Within vdW-DF2, Ti(OMe)4 adsorbed on bare CoSi2(111), ending in a Si-Co-Si trilayer (coverage 0.91 per nm², intact) is found to have a shortest bond from adsorbate Ti to surface Co of 2.58 Å. Ti(OMe)4 adsorbed on bare Co(0001) (coverage 0.68 per nm², intact) was studied in r2SCAN+rVV10, where its shortest bond from adsorbate Ti to surface Co equals 2.29 Å, its shortest bond from adsorbate O to surface Co equals 2.04 Å, its largest change in Ti-O bond length on adsorption equals 0.262 Å and its largest change in C-O bond length on adsorption equals 0.032 Å.